Within B3LYP-D4/C-PCM, the first transition state in the aqueous cleavage of the Si-O bond of Si(OH)3-OC2H5 (a cluster model of deposited SiO2) by OH⁻ (3 further explicit waters, etchant at 1 mol/L, associative path; at this point: Si-O forms) is found to have a Si-O distance (bond to the leaving group) of 1.673 Å, a magnitude of the imaginary frequency of 183 cm-1, a Si-O distance (forming bond) of 2.373 Å and an angle between the forming bond and the bond to the leaving group of 175 degrees. TS1 for H₃O⁺ acid hydrolysis of the Si-O bond in Si(OSiH₃)(OH)₂-OSiH₃, a SiO₂ cluster model, in water (1 further explicit water, etchant at 1 mol/L, associative path; at this point: Si-O forms and H transfer) was studied in B3LYP-D4/C-PCM, where its Si-O distance (bond to the leaving group) equals 1.764 Å, its magnitude of the imaginary frequency equals 380 cm-1, its Si-O distance (forming bond) equals 2.146 Å and its angle between the forming bond and the bond to the leaving group equals 178 degrees.